Calculated properties

[r2SCAN] ordered Mg0.5Hg0.5Te(110) surface in I-42d, #122: specific surface energy = 0.25 J m⁻²
[r2SCAN] CaMg2N2 in P-3m1: formation enthalpy = -0.99 eV/atom
[PBEsol] ScGe2 in Cmcm, (131) surface: work function Φ = 4.03 eV
[r2SCAN+rVV10] CaMoO4 in I4_1/amd, #141: shear modulus G = 30 GPa, Young modulus = 81 GPa; vs observed: CaMoO4 (I41/a): Young's modulus = 103 GPa; CaMoO4 (powellite, I41/a): shear modulus = 39.9 GPa (single crystal, 298 K, isotropic average)